Simulation summary

Ba5BiIr4O18 (P1)
functional: GGA-PBEsol
theoretical density: 7.39 g/cc
signed distance to the hull of all other phases (positive above): 41 meV/atom

orthorhombic FeHoSi3 (Cmmm, no. 65)
functional: r²SCAN
bulk modulus B: 114 GPa

Ta3Pd7Au2 (I4/mmm)
functional: r²SCAN
bulk modulus B: 225 GPa

hexagonal N2Sc3Si (P6_3/mmc, no. 194)
functional: r²SCAN
bulk modulus B: 154 GPa

(103)-oriented CeMg2Si2-type As2BaPd2 surface
functional: r²SCAN
surface energy: 0.8 J m⁻²

rhombohedral La2MgMnO6 (R-3, no. 148)
functional: r2SCAN+U
Wulff shape elongation: 1
flatness of the equilibrium crystal shape: 1.02
fraction of the Wulff shape covered by the predominant {hkl} family: 46 %
area-weighted mean surface energy from the Wulff construction: 1.35 J m⁻²
formation energy ΔE_f for a 5 nm crystallite: -3.075 eV atom⁻¹
Wadell sphericity of the Wulff polyhedron: 0.921

orthorhombic PSbSnZn (I2_12_12_1, no. 24)
functional: HSE
computed E_gap: 0.5 eV

tetragonal CuF48Sn7Ti8 (I4/mmm, no. 139)
functional: PBE0
ΔE_f: -3.1 eV atom⁻¹